Calculated properties

Compound & Case & Functional & Remark & Result \\
\hline
unsupported (111) nanosheet comprising 5 cationic layers of orthorhombic Pbcn-ZrO$_{2}$ & reference cell for hkl: 5.0 × 5.6 × 5.2 Å, adsorbate loading per face: 1 HF per 48 Å² & one-shot HSE06 on r2SCAN+rVV10 orbitals and geometries & not checked against measurements; the Pbcn crystal isn't quite a minimum; it may have no barrier to the lower form; only metastable & surface energy γ (mean of both faces, relative to the crystal and free HF at 0 K) 0.56 J/m²; relative energy (references: bulk monoclinic P21/c and free HF, 0 K) 278.6 meV per cation \\
unsupported (011) nanosheet comprising 8 cationic layers of orthorhombic Pbcn-Hf$_{0.5}$Zr$_{0.5}$O$_{2}$ & orientation given in the axes of a 4.9 × 5.7 × 5.2 Å cell, Hf planes alternating with Zr planes, 3 H$_{2}$O per surface, in-plane cell area 38 Å² & r2SCAN on r2SCAN+rVV10 geometries & the same calculation in r2SCAN+rVV10 missed its lab check & surface energy γ (mean of both faces, relative to the crystal and free H2O at 0 K) -0.16 J/m²; adsorption energy per H$_{2}$O relative to the bare film (negative if favorable) -1.505 eV \\
freestanding (100)-oriented HfO$_{2}$ thin film 6 cation layers thick, cut from the ferroelectric orthorhombic Pca2_1 phase & polar c axis, 1 × (3 O → 2 N) per 25 Å² cell on each surface & HSE06 on r2SCAN+rVV10 geometries & not checked against measurements & surface energy γ (mean of both faces, relative to the crystal and free NH3 and H2O at 0 K) 4.62 J/m²; energy measured from bulk monoclinic (P21/c) and reservoirs of free NH$_{3}$ and H$_{2}$O at 0 K 1286.3 meV per cation \\